Compound & Space group & System & Method & Remark & Theoretical Eg [eV] \\
\hline
Sc2HfSnC & P4/mmm, No. 123 & - & hybrid DFT (HSE06) & - & 0.00 \\
YAl2GaN4 & Pmm2, No. 25 & - & DFT-PBEsol & - & 1.84 \\
Ge2S3Se & Pm, No. 6 & +1% biaxial strain in the (100) plane & rVV10 & doubtful: the gap is so narrow that the bands may be crossed or inverted & 0.07 \\
Cu6In2N & Fm-3m, No. 225 & on the lattice of Ni6In2N & DFT (r2SCAN) & - & 0.00 \\
HfPt2Si2 & I4/mmm & - & hybrid DFT (HSE06) & - & 0.00 \\
MgCd5Se6 & R3, No. 146 & - & HISS+SOC & - & 2.12 \\
Ba4BiAs3O10 & P1, No. 1 & on the lattice of Ba4BiSb3O10 & DFT-PBEsol & doubtful & 2.29 \\
Cd2HgSeTe2 & Cm & - & DFT (r2SCAN) & - & 0.45 \\
Li2RuZnC6N6 & Fm-3m & - & DFT (LDA) & - & 2.57 \\
Pt2S3Se & Pm & - & TASK & - & 0.78 \\
VPdGe & P-62m, No. 189 & - & hybrid DFT (HSE06) & not the ground state & 0.00 \\
ZrSc7Sb4 & I-42m, No. 121 & - & r2SCAN+SOC & - & 0.00 \\
NaIn2GaI4 & P2/m, No. 10 & -0.75% uniaxial strain along [001] & TPSSh & - & 1.91 \\
MgScInS4 & Imma, No. 74 & - & hybrid DFT (HSE06) & - & 1.70 \\
Sr2CdSb2 & Cmc21 & +1% uniaxial strain along [001], other dimensions held & revM11 & - & 5.09 \\
K2InBiCl6 & R3, No. 146 & +3.38% shear strain between [11-20] and [0001] & DFT (r2SCAN) & - & 2.64 \\